Simulation summary

When a surface Hf atom (bonded to 5 O, and to O and F of the adsorbate; 1.2 Å below the adsorbate-free surface's top heavy atom) beside reacted hexafluoroacetylacetone (enol) (split into C5HF6O2 (on Hf and O) and H (on O)) on clean m-HfO2(001) (adsorbate coverage of 0.95 per nm²) is calculated with r²SCAN ΔSCF on r²SCAN+rVV10 geometries (remark: its lab check passed, but had no case like this; the surface is metastable, as it has a lower form; its calibration, in a metal, may not carry over; other products may be lower; less sure for a transition metal in a compound), the BE(Hf 4f7/2) relative to E_vac of the surface prior to adsorption (single-line experimental calibration) is 22.18 eV.